According to MS2, Cs3ClBr2 in P-3m1, trigonal (remark: doubtful: it includes the strain energy of another functional's geometry) has a ΔE_f of -2.02 eV per atom.
According to optB88-vdW, PdNiSi2 in Pmm2, orthorhombic has a ΔE_f of -0.33 eV per atom.
At the PET-MAD-S 1.6 (machine-learned potential) level, MgScZr2N in P4/mmm, tetragonal shows a ΔE_f of -0.86 eV per atom.
At the HSE level, GdYO2F2 in C2/m, monoclinic shows a ΔE_f of -4.00 eV per atom.
At the HSE level, LaCo2Ga2 in I4/mmm, tetragonal shows a ΔE_f of -0.21 eV per atom.
At the PET-OMat-S (machine-learned potential) level, Sn3PbS3Se in Cm, monoclinic shows a ΔE_f of -0.46 eV per atom.
At the GGA-PBEsol level, Mg6La4LiAg in Fmm2 shows a ΔE_f of -0.10 eV per atom.
According to HSE, La2YTi in Pmmm, orthorhombic (remark: doubtful: it includes the strain energy of another functional's geometry) has a ΔE_f of 0.26 eV per atom.
At the LDA level, MgZrCuZn in F-43m, cubic shows a ΔE_f of -0.23 eV per atom.
At the r²SCAN level, AlGe3C3N in Pm, monoclinic shows a ΔE_f of -0.05 eV per atom.
At the MACE-MPA-0+D3(BJ) (machine-learned potential) level, MgHgZn2Se4 in P3m1, trigonal shows a ΔE_f of -0.68 eV per atom.
According to WC, PbGeSi4 in Imm2 (remark: doubtful: it includes the strain energy of another functional's geometry) has a ΔE_f of 0.23 eV per atom.
At the vdW-DF-C09 level, W2Se2STe in Cm, monoclinic (remark: doubtful: it includes the strain energy of another functional's geometry) shows a ΔE_f of -0.48 eV per atom.
At the LDA level, NaAgTl2S2Se2 in C2, monoclinic (remark: doubtful: it includes the strain energy of another functional's geometry) shows a ΔE_f of -0.34 eV per atom.
According to MS2, KIrSe2 in P-3m1, trigonal (remark: doubtful: it includes the strain energy of another functional's geometry) has a ΔE_f of -0.63 eV per atom.
According to r²SCAN, bismuth indate in R3c, rhombohedral has a ΔE_f of -1.54 eV per atom.
According to r²SCAN, CaHfIrAl in F-43m, cubic has a ΔE_f of -0.52 eV per atom.
According to GGA-PBEsol, ordered W0.5Mo0.5Si2 in P4/mmm, tetragonal has a ΔE_f of -0.53 eV per atom.
According to MS2, PtN2O2 in R-3m, rhombohedral (remark: doubtful: it includes the strain energy of another functional's geometry) has a ΔE_f of -0.32 eV per atom.
According to r²SCAN+D3(BJ), Mo4C3 in I4/mmm has a ΔE_f of -0.04 eV per atom.
According to rVV10, TiSn3Te3S5 in Pm, monoclinic has a ΔE_f of -0.51 eV per atom.
According to r²SCAN+D3(BJ), CsLi2Sb in R-3m, rhombohedral (remark: doubtful: it includes the strain energy of another functional's geometry) has a ΔE_f of -0.71 eV per atom.
According to PBEsol+D3(BJ), Sr2MgB2O6 in C2/m, monoclinic (remark: doubtful: it includes the strain energy of another functional's geometry) has a ΔE_f of -2.98 eV per atom.
According to PET-OMAD-S (machine-learned potential), MoP in Fm-3m has a ΔE_f of -0.05 eV per atom.